Calculated properties

Formula, Symmetry, Theory, Mean distance from the V site to its 10 nearest neighbours [Å]
ordered Hf₀.₅Ti₀.₅VSi₄, Cm, r2SCAN, 2.630
VW₂Ge₂Si₄, C2/m, r2SCAN, 2.610
VW₂GeSi₅, Cm, PBE, 2.606